Calculated properties

At the LDA (VWN) level, a 2D sheet of SnO (stannous oxide) (+3% uniaxial strain along a shortest lattice vector) shows a mean electron effective mass of 0.96 m_e.
According to PBE+rVV10L, ordered W$_{0.5}$Mo$_{0.5}$SeTe (P-6m2) has a mean electron effective mass of 0.47 m_e.
According to rev-vdW-DF2, ordered GeS$_{0.125}$Se$_{0.875}$ (Cm) (+0.8% biaxial strain in the (001) plane) has a mean electron effective mass of 0.24 m_e.
At the PBE+D3(BJ) level, ZnSiN$_2$ (zinc silicon nitride) (R3m) (at 5 GPa) shows a mean electron effective mass of 0.24 m_e.
At the DFT (LDA) level, GaAl3AsSb3 (Cm) (-1% biaxial strain in the (100) plane) shows a mean electron effective mass of 0.07 m_e.
According to DFT-PBEsol, SnGe3SSe3 (Pm) has a mean electron effective mass of 0.31 m_e.
Experiment gives unstrained BaTiO3 (P4mm) an electron mass of 6.5 m_e. According to WC, cubic BaTiO3 (Pm-3m) (+1.8% shear strain between [001] and [110]) (remark: doubtful: the result may have an error that comes from the set-up or the analysis) has a mean electron effective mass of 0.57 m_e.
At the MS2 level, fluorite hafnia shows a mean electron effective mass of 0.84 m_e.
According to PBE+rVV10L, ordered In$_{0.5}$Ga$_{0.5}$S (P-6m2) (+2% biaxial strain in the (0001) plane) has a mean electron effective mass of 0.14 m_e.
According to DFT-r2SCAN, AgKO (I4/mmm) has a mean electron effective mass of 0.63 m_e.
Measurements on SiC (P63mc) find an electron mass of 0.36 m_e (4H, conductivity). According to GLLB-SC, 4H-silicon carbide (P6$_3$mc) has a mean electron effective mass of 0.36 m_e.
According to TPSS, MgGeTi2O6 (R3) (remark: doubtful) has a mean electron effective mass of 2.44 m_e.
According to DFT-r2SCAN, KO$_6$ScZr$_2$ (P4/mmm) (remark: doubtful) has a mean electron effective mass of 0.94 m_e.
According to SCAN, HfTiS4 (Pc) has a mean electron effective mass of 0.92 m_e.
According to rSCAN, CaMgTi2O6 (Imm2) has a mean electron effective mass of 0.96 m_e.
At the DFT (LDA) level, a 2D sheet of SSeSn (remark: doubtful) shows a mean electron effective mass of 0.30 m_e.